Calculations on Lu4Al2O9 (P21/c) with BSE on r²SCAN yield a linear dichroism in O K-edge XAS of 2.00 Mb and an energy of the first O K-edge peak below the conduction band minimum (BSE) of 0.0 eV.
Calculations on CdP$_4$O$_{11}$ (P$\bar{1}$, No. 2) with BSE on r²SCAN yield a linear dichroism in O K-edge XAS of 3.67 Mb and an energy of the first O K-edge peak below the conduction band minimum (BSE) of 0.8 eV.
With BSE on r²SCAN, we obtain for KNbWO$_6$ (potassium niobium tungsten oxide) (Ima2, No. 46) a linear dichroism in O K-edge XAS of 1.48 Mb and an energy of the first O K-edge peak below the conduction band minimum (BSE) of 1.7 eV.
Calculations on AgTaWO$_6$ (silver tantalum tungsten oxide) (R3, No. 146) with BSE on r²SCAN yield a linear dichroism in O K-edge XAS of 0.77 Mb and an energy of the first O K-edge peak below the conduction band minimum (BSE) of 1.0 eV.
Calculations on LiGaW$_2$O$_8$ (lithium gallium tungsten oxide) (P2/c, No. 13) with BSE on r²SCAN yield a linear dichroism in O K-edge XAS of 4.95 Mb and an energy of the first O K-edge peak below the conduction band minimum (BSE) of 2.1 eV.
Calculations on Rb$_2$Ba(CO$_3$)$_2$ (R$\bar{3}$m, No. 166) with BSE on r²SCAN yield a linear dichroism in O K-edge XAS of 5.74 Mb and an energy of the first O K-edge peak below the conduction band minimum (BSE) of 2.7 eV.
With BSE on r²SCAN, we obtain for Ba$_2$YBiO$_6$ (barium yttrium bismuth oxide) (Fm$\bar{3}$m, No. 225) a linear dichroism in O K-edge XAS of 0.00 Mb and an energy of the first O K-edge peak below the conduction band minimum (BSE) of 1.5 eV.
Calculations on Ag2TiO3 (C2/c) with BSE on r²SCAN yield a linear dichroism in O K-edge XAS of 1.81 Mb and an energy of the first O K-edge peak below the conduction band minimum (BSE) of -0.2 eV.
With BSE on r²SCAN, we obtain for CaSnO3 (R-3) a linear dichroism in O K-edge XAS of 1.14 Mb and an energy of the first O K-edge peak below the conduction band minimum (BSE) of 0.0 eV.
With BSE on r²SCAN, we obtain for beta-TaON (P2$_1$/c, No. 14) a linear dichroism in O K-edge XAS of 1.13 Mb and an energy of the first O K-edge peak below the conduction band minimum (BSE) of 0.0 eV.
Calculations on CaO (calcium oxide) (P6$_3$/mmc, No. 194) with BSE on r²SCAN yield a linear dichroism in O K-edge XAS of 2.73 Mb and an energy of the first O K-edge peak below the conduction band minimum (BSE) of 0.7 eV.
With BSE on r²SCAN, we obtain for Mg$_3$Nb$_2$O$_8$ (magnesium niobium oxide) (Cmce, No. 64) a linear dichroism in O K-edge XAS of 2.39 Mb and an energy of the first O K-edge peak below the conduction band minimum (BSE) of 3.1 eV.
Calculations on orthorhombic CaBi$_2$Ta$_2$O$_9$ with BSE on r²SCAN yield a linear dichroism in O K-edge XAS of 0.92 Mb and an energy of the first O K-edge peak below the conduction band minimum (BSE) of 0.4 eV.
Calculations on Pb(SeO$_3$)$_2$ (P2$_1$/c, No. 14) with BSE on r²SCAN yield a linear dichroism in O K-edge XAS of 4.45 Mb and an energy of the first O K-edge peak below the conduction band minimum (BSE) of 1.1 eV.
With BSE on r²SCAN, we obtain for InTaO3 (C2/m) a linear dichroism in O K-edge XAS of 2.31 Mb and an energy of the first O K-edge peak below the conduction band minimum (BSE) of -0.1 eV.
With BSE on r²SCAN, we obtain for NaH3Se2O6 (P21/c) a linear dichroism in O K-edge XAS of 7.43 Mb and an energy of the first O K-edge peak below the conduction band minimum (BSE) of 3.6 eV.
With BSE on r²SCAN, we obtain for calcite CaCO$_3$ (R$\bar{3}$c, No. 167) a linear dichroism in O K-edge XAS of 5.46 Mb and an energy of the first O K-edge peak below the conduction band minimum (BSE) of 4.2 eV.
With BSE on r²SCAN, we obtain for BiScO$_3$ (bismuth scandium oxide) (R3c, No. 161) a linear dichroism in O K-edge XAS of 0.66 Mb and an energy of the first O K-edge peak below the conduction band minimum (BSE) of 0.2 eV.
Calculations on Sr$_4$PtO$_6$ (strontium platinum oxide) (R$\bar{3}$c, No. 167) with BSE on r²SCAN yield a linear dichroism in O K-edge XAS of 0.267 Mb and an energy of the first O K-edge peak below the conduction band minimum (BSE) of 2.4 eV.
With BSE on r²SCAN, we obtain for CdSb$_2$O$_6$ (P$\bar{3}$1m, No. 162) a linear dichroism in O K-edge XAS of 1.63 Mb and an energy of the first O K-edge peak below the conduction band minimum (BSE) of -0.8 eV.
With BSE on r²SCAN, we obtain for NbAsO$_5$ (C2/c, No. 15) a linear dichroism in O K-edge XAS of 2.16 Mb and an energy of the first O K-edge peak below the conduction band minimum (BSE) of 0.0 eV.
Calculations on tetragonal BaWO$_4$ with BSE on r²SCAN yield a linear dichroism in O K-edge XAS of 0.59 Mb and an energy of the first O K-edge peak below the conduction band minimum (BSE) of 3.0 eV.
Calculations on tetragonal scheelite BiVO4 (I41/a) with BSE on r²SCAN yield a linear dichroism in O K-edge XAS of 0.69 Mb and an energy of the first O K-edge peak below the conduction band minimum (BSE) of 1.3 eV.
Calculations on Pr$_2$SiO$_4$(CN$_2$) (P$\bar{1}$, No. 2) with BSE on r²SCAN yield a linear dichroism in O K-edge XAS of 2.95 Mb and an energy of the first O K-edge peak below the conduction band minimum (BSE) of -0.5 eV.
Calculations on Ca$_3$HgO$_4$ (calcium mercury oxide) (Pmmn, No. 59) with BSE on r²SCAN yield a linear dichroism in O K-edge XAS of 2.14 Mb and an energy of the first O K-edge peak below the conduction band minimum (BSE) of 0.4 eV.
Calculations on SrHfSiO$_5$ (C2/c, No. 15) with BSE on r²SCAN yield a linear dichroism in O K-edge XAS of 1.07 Mb and an energy of the first O K-edge peak below the conduction band minimum (BSE) of -3.1 eV.
With BSE on r²SCAN, we obtain for Sr$_4$Cu$_2$O$_7$ (strontium copper oxide) (P2$_1$/c, No. 14) a linear dichroism in O K-edge XAS of 3.86 Mb and an energy of the first O K-edge peak below the conduction band minimum (BSE) of 1.6 eV.
With BSE on r²SCAN, we obtain for ordered Ba$_{1.5}$Sr$_{0.5}$CaWO$_6$ (Pm, No. 6) a linear dichroism in O K-edge XAS of 1.18 Mb and an energy of the first O K-edge peak below the conduction band minimum (BSE) of 1.7 eV.
With BSE on r²SCAN, we obtain for AcTaO4 (Cmc21) a linear dichroism in O K-edge XAS of 3.16 Mb and an energy of the first O K-edge peak below the conduction band minimum (BSE) of 0.4 eV.
Calculations on Pb$_3$O$_2$Se (Cmcm, No. 63) with BSE on r²SCAN yield a linear dichroism in O K-edge XAS of 0.88 Mb and an energy of the first O K-edge peak below the conduction band minimum (BSE) of -1.8 eV.
Calculations on InVO$_4$ (indium vanadium oxide) (Cmcm, No. 63) with BSE on r²SCAN yield a linear dichroism in O K-edge XAS of 3.30 Mb and an energy of the first O K-edge peak below the conduction band minimum (BSE) of 2.8 eV.
Calculations on kyawthuite (BiSbO$_4$) with BSE on r²SCAN yield a linear dichroism in O K-edge XAS of 1.93 Mb and an energy of the first O K-edge peak below the conduction band minimum (BSE) of -0.1 eV.